Computed values

At the HSE06 hybrid DFT level, tetragonal Cd2 Cu1 Mn1 S4 (I-42m, #121) shows a calculated band gap of 0.00 eV.
According to r2SCAN meta-GGA, K4CuCl5 (C2/m) has a calculated band gap of 3.64 eV.